TlGa₁₅N₁₆ (Im3̄m, No. 229) was studied in r²SCANh, where its net spin moment equals 0.00 Bohr magnetons per atom.
Within DFT-r2SCAN, Ba₂PtAu (Amm2, No. 38) is found to have a modulus of rigidity (G) of 17 GPa and an elastic modulus of 45 GPa.